Calculated properties

r²SCAN with HSE06 band edges run on Ru3Nb/SiO2 (remark: a learned potential made the glass; doubtful) finished: hole barrier = 5.023 eV
r²SCAN with HSE06 band edges run on crystalline MoOs on amorphous Al2O3 with 2 O/nm² between them (remark: a learned potential made the glass; doubtful) finished: hole barrier = 4.058 eV
r²SCAN with hybrid band edges run on La0.7P0.3O1.8/GaN insulator-semiconductor interface (remark: a learned potential made the glass) finished: hole barrier = 0.483 eV
r²SCAN with HSE06 band edges run on Ba3Mo/HfO2 (remark: a learned potential made the glass; doubtful) finished: hole barrier = 4.699 eV